Calculated properties

At the r2SCAN+rVV10 with HSE06 band edges level, a trigonal AlPO4(0001)/tetragonal SnO2(101) heterostructure shows a valence band lineup (AlPO4 measured from SnO2) of -0.825 eV and a conduction band lineup (AlPO4 measured from SnO2) of 4.16 eV.
At the r2SCAN+rVV10 with HSE06 band edges level, a tetragonal Ba4Sb2O(001)/hexagonal MoTe2(0001) heterostructure shows a valence band lineup (Ba4Sb2O measured from MoTe2) of 1.31 eV and a conduction band lineup (Ba4Sb2O measured from MoTe2) of 1.06 eV.